Compound  System  Functional  Remark  Result
Si(111) covered by 1 ML H (one per top Si atom)  etch step (*Si)SiF3 + HF(g) + H2O(g) → *SiH + H2O(g) + SiF4(g) (HF breaking the last Si-Si back bond, with H2O as the proton's relay; once the site has reacted with 2 HF), A = 1.15 nm² per surface cell  transition-state theory on HSE06-D3(BJ)//r2SCAN+rVV10 with a CCSD(T) cluster correction  r2SCAN+rVV10 missed its lab check on barriers; a lower path may exist  log10 of the rate constant (s⁻¹) from the adsorbed state at 25 °C -7.2; log10 of the rate constant (s⁻¹) from the adsorbed state at 250 °C 1.2; log10 of the rate constant (s⁻¹) from the adsorbed state at 600 °C 5.7
α-cristobalite SiO2(101) with 4.9 single silanols per nm²  reaction O-Mg(C5H5)* + H2O → O-Mg(OH)* + CpH (co-reactant's ligand exchange; following O-H* + MgCp2 → O-Mg(C5H5)* + CpH; the grafted Mg is bonded to one O and one OH of the surface), 1.63 nm² cell  transition-state theory on ωB97M-V//r2SCAN+rVV10  r2SCAN+rVV10 missed its lab check on barriers; the products lie above the transition state  log10 of the rate constant in s⁻¹ from the adsorbed state at 400 °C 7.3
Si(001)-(2×1):H surface, apart from the reacting sites  reaction GeH3* → GeH* + H2(g) (elimination from an adsorbed fragment; the group's H leaves with one of its own H atoms) at the two atoms of one dimer (Ge-GeH3 and Ge-H), lateral cell area of 2.36 nm²  transition-state theory on ωB97M-V//r2SCAN+rVV10 with a CCSD(T) cluster correction  not checked against measurements; a lower path may exist  base-10 logarithm of the barrier-crossing rate constant in s⁻¹ at 400 °C -1.0; base-10 logarithm of the barrier-crossing rate constant in s⁻¹ at 600 °C 2.3; base-10 logarithm of the barrier-crossing rate constant in s⁻¹ at 800 °C 4.4; base-10 logarithm of the barrier-crossing rate constant in s⁻¹ at 1000 °C 5.8